Simulation summary

Task: estimate the AM05 result for Ga4AlP3As2 in R3m (remark: doubtful: it includes the strain energy of another functional's geometry).
Answer: formation enthalpy -0.4 eV per atom

Task: estimate the DFT (PBEsol) result for rhombohedral HfCaN2 in R-3m.
Answer: formation enthalpy -1.0 eV per atom

Task: estimate the DFT (PBEsol) result for tetragonal ZnSr2Ba2 in P4/mmm.
Answer: formation enthalpy 0.0 eV per atom

Task: estimate the PBEsol+D3(BJ) result for CaC2N2Se2 in C2/c.
Answer: formation enthalpy -0.3 eV per atom